Compound	Symmetry	System	Functional	Mg atoms taken up per formula unit
MnAsO₄	P-1, triclinic	element: Mg	the filling of voids (a learned potential's choice of filling)	0.5